Simulation summary

Nb2Mo16C9 (C2, #5), middle one of the dopant pairs; DFT-r2SCAN; shortest Nb···Nb pair distance d_min 4.133 Å
Ti5NbNi6Ag3 (Cmmm, #65), middle one of the dopant pairs; DFT-PBEsol; shortest Nb···Nb pair distance d_min 3.570 Å
Ta2NbW5Ge2Si14 (P4mm, #99), widely separated impurity pair; DFT-r2SCAN; shortest Nb···Nb pair distance d_min 6.492 Å